1. cation-deficient wurtzite Al0.67Sc0.33N with 2.08% of cation sites vacant to compensate Ge on 6.25% of cation sites, stress-free, one quasi-random Al28Sc16Ge3N48 cell: HSE (remark: this method missed its lab check) calculated band gap (counting any defect levels) 3.81 eV
2. TiO2 in the rutile structure, (001) film at +2% biaxial strain, space group I-4: r2SCAN+rVV10 (remark: not checked against measurements; its symmetry isn't settled) calculated band gap 2.29 eV
3. wurtzite GaN with Sc on 8.33% of the cation sites, stress-free, one quasi-random Ga44Sc4N48 cell: HSE (remark: this method missed its lab check) calculated band gap (counting any defect levels) 3.38 eV
4. wurtzite Al0.83Sc0.17N with Ga on 50% of the cation sites, stress-free, one quasi-random Ga24Al16Sc8N48 cell: HSE06 on r2SCAN+rVV10 geometries (remark: this method missed its lab check) calculated band gap (counting any defect levels) 4.20 eV
5. tetragonal (P42/nmc) Hf0.5Zr0.5O2 with Ga on 6.25% of the cation sites and compensating vacancies on 1.56% of the O sites, clamped to the polar phase's (111) plane at +3% biaxial strain, in its own lowest orientation, one quasi-random Hf15Zr15Ga2O63 cell: HSE06 on r2SCAN+rVV10 geometries (remark: not checked against measurements; the tetragonal cell is distorted, and is tetragonal only on average) calculated band gap (counting any defect levels) 5.68 eV
6. scandium-doped GaN, hexagonal BN-like polymorph with planarity enforced, 8.33% cation-site doping, clamped to the wurtzite phase's (0001) plane at -3% biaxial strain, one quasi-random Ga44Sc4N48 cell: r²SCAN (remark: the same calculation in HSE06 missed its lab check) calculated band gap (counting any defect levels) 2.16 eV
7. α-PbO2-type TiO2 with 1 Y and 1 Sb both substituting for Ti per 8 formula units, lowest arrangement found, stress-free, space group C2: HSE06 on r2SCAN+rVV10 geometries (remark: not checked against measurements; the α-PbO2-type cell's phonons weren't tested) calculated band gap 3.94 eV
8. polar Pca2₁ phase of Hf0.5Zr0.5O2 with 6.25 cat.% Y and 6.25 cat.% Ta, (001) film at +2% biaxial strain, one quasi-random Hf14Zr14Y2Ta2O64 cell: HSE06 on r2SCAN+rVV10 geometries (remark: not checked against measurements) calculated band gap (counting any defect levels) 5.32 eV
9. P21/c monoclinic phase of ZrO2 with Ti dopants occupying 6.25% of cation sites, clamped to the polar phase's (111) plane at 0% biaxial strain, in its own lowest orientation, one quasi-random Zr30Ti2O64 cell: HSE06 on r2SCAN+rVV10 geometries (remark: not checked against measurements; the monoclinic phase is strongly distorted) calculated band gap (counting any defect levels) 5.08 eV
10. tetragonal P42/nmc Hf0.5Zr0.5O2 co-doped with Gd on 6.25% of cation sites and F on 3.12% of anion sites, stress-free, one quasi-random Hf15Zr15Gd2O62F2 cell: HSE (remark: not checked against measurements; the tetragonal cell is distorted, and is tetragonal only on average; 4f levels left out) calculated band gap (counting any defect levels) 5.87 eV
11. Ge-doped o-ZrO2 (Pca2₁) at 12.5% cation substitution with clustered dopants, stress-free, Zr28Ge4O64 cell: r²SCAN (remark: not checked against measurements) calculated band gap (counting any defect levels) 4.19 eV
12. Pbcn-phase HfO2 with Zr substituting 50% of the cations, stress-free, one quasi-random Hf16Zr16O64 cell: r2SCAN+rVV10 calculated band gap (counting any defect levels) 5.16 eV